formula  symmetry  theory  states at the Fermi level per eV per atom of its element (Y 4d)  states at the Fermi level per eV per atom of its element (Rh 4d)  states at the Fermi level per eV per atom of its element (Pd 4d)
Y2RhPd  Fm-3m  DFT-r2SCAN  0.47  0.44  0.16